Calculated properties

CrWB2(110) surface (I4_1md), 5.3 Å thin film by HISS (remark: doubtful: it includes the strain energy of another functional's geometry) → surface energy 3.09 J/m²
Pd3CrTi4(110) surface (P4/mmm), 6.2 Å thin film by DFT (r2SCAN) (remark: doubtful) → surface energy 1.75 J/m²